ordered TiSe0.5S0.5(100) (Imm2), 8.4 Å film
functional: DFT (PBE)
surface energy: 1.34 J/m2

VHf2NbO8 (I-4)
functional: LAK
net magnetic moment: 0.17 μB/atom

Sn3SiC4 (P-43m)
functional: DFT (PBE)
bulk modulus: 144 GPa

RuNiGeSi (P21)
functional: DFT (PBEsol)
shortest distance between two atoms: 2.389 Å

AlGa3Sb4 (P3m1)
functional: MACE-MPA-0 (machine-learned potential)
formation energy: -0.17 eV/atom

TiO2 (P6222)
functional: vdW-DF-cx
remark: doubtful
hole mass (harmonic mean over directions): 1.666 m_e
experimental value: TiO2 (anatase, I41/amd): hole mass = 0.8 m_e (298 K)

ordered Ga0.5Al0.5N (P3m1), neutral V_Al, 36-atom cell
functional: DFT (PBE)
mean outward shift of the defect site's first shell of neighbours: 0.244 Å
largest shift of a host atom: 0.259 Å

IrPd2NiGe2 (P-4m2), neutral V_Pd, 24-atom cell, from the pure elements
functional: DFT (PBE)
formation energy: 1.25 eV

Au5InSn6 (C2/m), Pb substituting for Sn (next to 6 Au), 16.7% Pb
functional: DFT (PBEsol)
density of states within about 0.4 eV of the Fermi level: 0.400 states/eV per atom

ZrSi2N4 (Fd-3m)
functional: SCAN
volume: 10.0 Å³/atom

CoCuAl4 (I422)
functional: DFT (PBE)
density of states within about 0.4 eV of the Fermi level: 0.494 states/eV per atom

ZrOTe (P213)
functional: DFT (r2SCAN)
formation energy: -2.18 eV/atom

CrWMo2O12 (P4)
functional: MACE-MPA-0 (machine-learned potential)
volume: 14.1 Å³/atom

Sc5InN6 (P-3m1), Si_In, 1 in 4
functional: MACE-MPA-0 (machine-learned potential)
substitution energy: -1.12 eV

MnPtFe6 (P4/mmm), neutral Pt vacancy, 32-atom cell, from the pure elements
functional: SevenNet-l3i5 (machine-learned potential)
remark: doubtful: it relaxed to a cell whose proportions differ from the given one's by over 8%
formation energy: 2.87 eV

HfSn2S6 (R-3)
functional: PET-OMat-S+D3(BJ) (machine-learned potential)
remark: without LO-TO splitting
highest zone-center phonon frequency: 326 cm-1

Ba2TiPbO6 (P4mm)
functional: SevenNet-0 (machine-learned potential)
elastic constant C44: 62.20 GPa
Poisson's ratio (Hill average): 0.241
longitudinal speed of sound in a polycrystal: 5.121 km/s
transverse speed of sound in a polycrystal: 2.989 km/s
elastic Debye temperature: 399.5 K

monoclinic ZrO2(001), 5.2 Å film
functional: RPBE
ionization energy: 6.66 eV

CdSnS3 (R32), Hf substituting for Sn, 1 in 6
functional: DFT (PBE)
remark: doubtful: it includes the strain energy of another functional's geometry
substitution energy: -3.82 eV

ordered Cd0.5Zn0.5S0.5Se0.5 (P3m1)
functional: DFT (PBE)
volume: 24.7 Å³/atom

corundum-type Ti2O3 (R-3c)
functional: DFT (PBE)
remark: doubtful
density of states within about 0.2 eV of the Fermi level: 0.414 states/eV per atom

alpha-cristobalite SiO2 (P41212), (001) surface, 8.9 Å film
functional: HSE06@PBE
theoretical band gap: 5.48 eV
experimental value: bulk SiO2 (quartz, P3121): band gap = 9.0 eV (approximate)

ordered BeTe0.75Se0.25 (P-43m)
functional: PBE0@PBE
theoretical band gap: 3.25 eV

Al3P2As (Pmn21)
functional: PET-OMAD-S (machine-learned potential)
shear modulus (Hill average): 40.26 GPa
Young's modulus (Hill average): 103.0 GPa

Ta3NbC4 (C2/m), (010) surface, 6.3 Å film
functional: DFT (r2SCAN)
mean distance to the nearest neighbour: 2.113 Å
distance between the film's outermost nuclei: 4.712 Å
shortest distance between two atoms: 2.066 Å

Nb4MnC2S4 (P2/m), Br_S (4-fold site), 25% Br
functional: DFT (PBEsol)
lattice constant a: 5.754 Å
lattice constant b: 3.292 Å
lattice constant c: 9.068 Å
mean distance from the doped site to its 4 nearest neighbours: 2.765 Å
change in volume per atom: 8.926 %

alpha-Zr (P63/mmc), (11-20) surface, 9.7 Å film
functional: DFT (r2SCAN)
remark: doubtful: it includes the strain energy of another functional's geometry
surface energy: 1.75 J/m2
experimental value: Zr (α (hcp), P63/mmc): mean surface energy = 1.9 J/m²

ordered AlP0.2As0.8(11-20) (R3m), 6.0 Å film
functional: HSE03
theoretical band gap: 0.77 eV

CaF2(111) (Fm-3m), 9.2 Å film
functional: DFT (PBE)
remark: doubtful: it includes the strain energy of another functional's geometry
surface energy: 0.32 J/m2
experimental value: surface energy = 0.45 J/m² (fluorite, single crystal, (111) face, cleavage)

K3BaSe2Cl (P4/mmm), neutral K_i, 28-atom cell
functional: AM05
remark: doubtful: the moment doesn't fit the electron count, so bands are partly filled on this k-mesh
net spin moment of the cell: 0.750 μB
largest spin moment on one atom: 0.010 μB

Sn4Se3S5 (Cm), sheet, 1 layer
functional: PBE+D3
remark: doubtful
electron affinity: 5.29 eV

AlN(110) (F-43m), 13.9 Å film
functional: DFT (PBE)
electron affinity: 2.90 eV
experimental value: AlN (phase not stated): electron affinity = 1.9 eV (clean surface, approximate)